Calculated properties

Within r2SCAN+rVV10, a rutile TiO2/SnO2 (001) superlattice (3 and 1 cation planes in turn, stress-free, space group Imma, the ideal rutile cell's axes a ≤ b) (remark: this method missed its lab check; undoped rutile TiO2 comes out much too soft) is found to have a soft-mode frequency along a of 82 cm-1, a soft-mode frequency along b of 82 cm-1, a soft-mode frequency along c of 79 cm-1, a soft-mode share of the ionic permittivity along a of 0.68, a soft-mode share of the ionic permittivity along b of 0.68 and a soft-mode share of the ionic permittivity along c of 0.77.
rutile TiO2 with 1 Ti replaced by Hf in a supercell of 16 formula units (stress-free, space group Fmmm, the ideal rutile cell's axes a ≤ b) was studied in r2SCAN+rVV10 (remark: this method missed its lab check; functionals disagree on whether it's polar; undoped rutile TiO2 comes out much too soft), where its soft-mode frequency along a equals 28 cm-1, its soft-mode frequency along b equals 28 cm-1, its soft-mode frequency along c equals 38 cm-1, its soft-mode share of the ionic permittivity along a equals 0.49, its soft-mode share of the ionic permittivity along b equals 0.49 and its soft-mode share of the ionic permittivity along c equals 0.70.
Within DFT-PBEsol, rutile-type TiO2 with 1 Al and 1 Ta substituted on the Ti sublattice per 8-formula-unit cell (lowest-energy configuration found, (101) film coherently strained to SnO2, space group P1, ideal rutile axes) (remark: the same calculation in r2SCAN+rVV10 missed its lab check; for one orientation of the dopants; the cell is polar, so this may be a frozen ferroelectric's response; r2SCAN+rVV10 missed a lab check of how strain shifts anatase's soft mode; undoped rutile TiO2 comes out much too soft) is found to have a soft-mode frequency along a of 49 cm-1, a soft-mode frequency along b of 49 cm-1, a soft-mode frequency along c of 166 cm-1, a soft-mode share of the ionic permittivity along a of 0.35, a soft-mode share of the ionic permittivity along b of 0.38 and a soft-mode share of the ionic permittivity along c of 0.31.
Within DFT (LDA), perovskite BaSnO3 ((110) film at 0% biaxial strain, space group C2/m, pseudocubic axes a ≤ b) (remark: the same calculation in r2SCAN+rVV10 missed its lab check; its symmetry isn't settled; r2SCAN+rVV10 missed a lab check of how strain shifts anatase's soft mode) is found to have a soft-mode frequency along a of 130 cm-1, a soft-mode frequency along b of 131 cm-1, a soft-mode frequency along c of 130 cm-1, a soft-mode share of the ionic permittivity along a of 0.31, a soft-mode share of the ionic permittivity along b of 0.29 and a soft-mode share of the ionic permittivity along c of 0.37.